Calculated properties

crystal, functional, remark, harmonic free energy of adsorption at 10 Pa (200 °C) [eV], harmonic free energy of adsorption at 10 Pa (300 °C) [eV], harmonic free energy of adsorption at 10 Pa (400 °C) [eV]
CH3C(CH3)NH adsorbed on Mo(321), r2SCAN+rVV10//rev-vdW-DF2, the same calculation in rev-vdW-DF2 missed its lab check on binding energies, -1.26, -0.99, -0.72